At the HSE06 level, CdMgRb₂F₆ (110) [No. 225] (11.9 Å film) shows a theoretical minimum direct band gap of 5.008 eV. At the BEEF-vdW level, Sb_Sn (site 1 of 2) in Sn₄Pb₂S₃Se₃ [No. 10] (1 in 8) (remark: doubtful: it includes the strain energy of another functional's geometry) shows a substitution energy of 1.07 eV. At the r2SCAN level, ZnPt₄Fe (101) [No. 123] (10.6 Å film) (remark: doubtful: it includes the strain energy of another functional's geometry) shows a surface formation energy of 1.89 J/m2. According to r2SCAN, InTlF₃ (010) [No. 12] (4.4 Å film) has a theoretical band-gap energy of 3.63 eV. At the PET-MAD-S 1.6 (machine-learned potential) level, Sn4GeTe5 [R-3m] shows a lowest zone-center optical phonon frequency (negative if imaginary) of -48.57 1/cm. According to PET-OMat-S (machine-learned potential), PbIn₅Cu₄Ti₆ [No. 38] (remark: doubtful: the cell and its end members may not have kept one structure) has a Ti₃Cu₂In₃–Ti₃Cu₂Pb₃ mixing energy (P6̄2m endmembers as reference) of 1.238 meV atom⁻¹. According to r2SCAN, Hg substituting for In in Zn2InPN4 [Pmn21] (1 in 4) has a theoretical maximum gap around the Fermi energy of 1.614 eV and a theoretical HOMO-LUMO gap of 0.000 eV. According to SG4, In_Cu in hcp copper (under +1.5% of biaxial strain in the (0001) plane, 1 in 36) (remark: doubtful) has a N(E) within ~0.4 eV of E_F of 0.337 states/eV per atom.